formula, system, functional, remark, ¹⁷O quadrupolar coupling constant C_Q [MHz]
a-InGaO (In:Ga = 1:5), "O atom (bonded to 1 In and 3 Ga; 2.94 Å from the defect) at an O vacancy holding two H (charge +2; as one H on metal and a hydroxyl; the missing O was bonded to 3 Ga; nearest metals Ga at 1.9 Å, Ga at 2.2 Å, Ga at 2.3 Å, In at 3.5 Å and Ga at 3.7 Å)", LAK on r2SCAN geometries, such values missed their lab check; a learned potential made the glass, 2.49